Q: What does HSE06 hybrid DFT give for a neutral Sn vacancy (site 2 of 4) in Sn4Ge2STe5 (space group P3m1) (36-atom cell)?
A: The calculated width of the largest electronic gap close to EF is 0.557 eV and the calculated HOMO-LUMO energy gap ΔEHL is 0.000 eV.

Task: estimate the BLYP result for a substitutional Ni impurity at the Si site in wadsleyite (Mg2SiO4) (space group Imma) (on 1 of 4 sublattice sites).
Answer: total spin magnetic moment of the cell 4 μ_B and highest spin moment of any atom 1.989 μ_B

Task: estimate the r2SCAN-L result for a substitutional Ag impurity at the Zn site (site 1 of 3) in Ca1 Zn11 (space group I4_1/amd) (on 1 of 22 sublattice sites).
Answer: density of states within about 0.4 eV of the Fermi energy 0.208 states/eV per atom

Task: estimate the HSE06 hybrid DFT result for a (010)-oriented Mg1 S1 Se2 Zn2 surface (space group Imm2) (d_slab = 10.0 Å).
Answer: calculated smallest direct gap 3.068 eV

Task: estimate the r2SCAN meta-GGA result for a neutral Ni-on-In antisite in Ti2Pd2Ni2InAl (space group P-4m2) (32-atom cell).
Answer: mean outward NN displacement Δr around the defect -0.085 Å and largest displacement magnitude among host-lattice atoms 0.201 Å

Q: What does OFR2 give for As1 Ca2 P1 Sn2 (space group P4mm) (remark: doubtful: it includes the strain energy of another functional's geometry)?
A: The enthalpy of formation is -0.79 eV/atom.

Task: estimate the MS-B86bl result for Pt substituting for Cu (site 3 of 3) in NiCu2Zn3 (space group P-3m1) (1 in 12).
Answer: density of states within about 0.4 eV of the Fermi energy 0.356 states/eV per atom

Q: What does r2SCAN meta-GGA give for Cu substituting for Pd in K2PdF3Cl (space group Amm2) (1 in 4)?
A: The energy of substitution is -0.69 eV.

Task: estimate the DFT (PBEsol) result for C4 N4 Ta1 Zr7 (space group Pm).
Answer: density of states within about 0.4 eV of the Fermi energy 0.321 states/eV per atom, isotropic shear modulus μ (Hill approximation) 153.4 GPa, E_Hill 383.6 GPa and Poisson's ratio (Voigt–Reuss–Hill average) 0.250

Task: estimate the r2SCAN+rVV10 result for a (100)-oriented Ca1 F6 Ti1 surface (space group C2/m) (d_slab = 8.2 Å).
Answer: conduction band minimum below the vacuum level 4.63 eV

Q: What does HSE06 hybrid DFT give for a substitutional Cl impurity at the O site in O6 Ru2 Sr1 (space group P-31m) (on 1 of 18 sublattice sites)?
A: The total spin magnetic moment of the cell is 5 μ_B and the highest spin moment of any atom is 1.734 μ_B.

Task: estimate the GFN1-xTB (tight binding) result for a substitutional Fe impurity at the Nb site in Nb1 S4 W1 (space group P-6m2) (on 1 of 4 sublattice sites) (remark: doubtful: it relaxed to a cell whose proportions differ from the given one's by over 8%).
Answer: density of states within about 0.4 eV of the Fermi energy 0.380 states/eV per atom

Task: estimate the r2SCAN meta-GGA result for Pb3SnTe4 (space group C2/m).
Answer: V/N 34.3 Å3/atom

Q: What does DFT (PBEsol) give for Br2 Cl4 Cs1 Rb1 Ru1 (space group I-4m2)?
A: The V/N is 29.0 Å3/atom.

Q: What does r2SCAN+rVV10 give for a neutral vacancy on the Ti sublattice in O1 Sn2 Ti6 (space group P-3m1) (27 atoms per supercell)?
A: The density of states within about 0.4 eV of the Fermi energy is 0.916 states/eV per atom.

Task: estimate the DFT (PBEsol) result for Sr substituting for La in NaLaS2O8 (space group P-1) (1 in 4).
Answer: total spin magnetic moment of the cell 1 μ_B and highest spin moment of any atom 0.061 μ_B